Computed values

r2SCAN+rVV10 run on neodymium monosulfide (100) on an YZn(100) substrate finished: work of separation per unit area = 1.40 J m⁻², minimum interfacial distance = 2.54 Å, Φ(NdS) − Φ(YZn) = -1.81 eV
DFT-r2SCAN run on VSi2 on GaAs(001) finished: specific interface energy γ_i = 1.68 J m⁻²
r2SCAN+rVV10 run on silver(111) on a potassium oxide (111) substrate (remark: this method failed a lab check: work of separation) finished: work of separation per unit area = 0.483 J m⁻²
r2SCAN+rVV10 with HSE06 band edges run on Au(001) on Sb2O3(100) (valentinite structure) finished: Schottky barrier Φ_n = 1.53 eV
r2SCAN+rVV10 with HSE06 band edges run on Fm-3m K2O(110) on Fm-3m Na2S(110), fit 3 finished: valence band offset E_v(K2O) − E_v(Na2S) = 0.0983 eV, conduction band offset E_c(K2O) − E_c(Na2S) = -0.272 eV
r2SCAN+rVV10 run on P4/nmm Ta2Se(001) on P63mc ZnO(10-10) finished: minimum interfacial distance = 3.08 Å, interfacial dipole shift = -0.883 eV
r2SCAN+rVV10 run on Ta3Al2C(110) on a copper(110) substrate, fit 2 finished: work of separation per unit area = 3.81 J m⁻², minimum interfacial distance = 2.27 Å, Φ(Ta3Al2C) − Φ(Cu) = -0.417 eV
r2SCAN+rVV10 with HSE06 band edges run on Co(0001) on LaAlO3(11−20) (rhombohedral perovskite structure) finished: Schottky barrier Φ_n = 1.55 eV